Crystal, Space group, Case, Method, Remark, Substitution energy [eV]
PtNi₂CuAl₄, "P4mm, No. 99", "substitutional cadmium on the aluminum site (next to 6 Al and 8 Ni), 1-in-16 replacement", PBEsol, -, 1.4
ZrGeSSe₃, "Cmc2₁, No. 36", "substitutional scandium on the zirconium site, 1-in-6 replacement", r2SCAN+rVV10, -, 0.5
tellurantimony (antimony telluride), -, "substitutional gallium on the antimony site, 1-in-14 replacement", r2SCAN+D3(BJ)-ATM+SOC, doubtful: it includes the strain energy of another functional's geometry, -0.1
B20 PdAl, -, "substitutional niobium on the aluminum site, 1-in-16 replacement", LDA, doubtful: it includes the strain energy of another functional's geometry, 2.0
CaIn2Ge2, P-3m1, "La substituting for Ca, 1 in 6", PET-OMat-S (machine-learned potential), -, -0.6
Pd₅Al₃, "Pbam, No. 55", "substitutional lithium on the aluminum site (8-fold site), 1-in-12 replacement", r2SCAN, -, 0.8
TiW₇, "P-4m2, No. 115", "substitutional zirconium on the titanium site, 1-in-4 replacement", PBEsol, -, 0.7
HfZrTaSe₆, "P3m1, No. 156", "substitutional bismuth on the tantalum site, 1-in-4 replacement", HSE06+D3(BJ), doubtful: it includes the strain energy of another functional's geometry, 1.6
Sc₄As₃S, "Cmmm, No. 65", "substitutional indium on the scandium site (next to 4 As and 2 S), 1-in-16 replacement", SevenNet-0 (machine-learned potential), -, 2.9
CdZn₅S₂Se₄, "P1, No. 1", "substitutional arsenic on the selenium site (site 2 of 4), 1-in-8 replacement", PBEsol, -, 1.9
magnesium oxide, -, "substitutional cobalt on the magnesium site, 1-in-27 replacement", HSE06, doubtful: it includes the strain energy of another functional's geometry, 2.8
Zr3O, P6322, "Br substituting for O, 1 in 6", HSE06, -, 5.8
Y₆As₂SbBi₃, "P-1, No. 2", "substitutional calcium on the yttrium site (next to 3 As and 3 Bi), 1-in-18 replacement", r2SCAN, -, 0.6
CdP2, Pna21, "Pb substituting for P (site 2 of 2), 1 in 16", PBEsol, -, 1.7
Zr5ZnSn3, P63/mcm, "Au substituting for Zn, 1 in 4", r2SCAN, -, -0.1
Ti₃Ni₄, "R-3, No. 148", "substitutional tantalum on the titanium site, 1-in-12 replacement", r2SCAN+SOC, doubtful: it includes the strain energy of another functional's geometry, 0.5